{"formula": "Mg4LaCePtCu", "sg": "Amm2, No. 38", "xc": "HSE06", "remark": "doubtful: it includes the strain energy of another functional's geometry", "energy relative to the composition-weighted average of Mg4La2PtCu and Mg4Ce2PtCu in their Amm2 forms [meV/atom]": -3.789}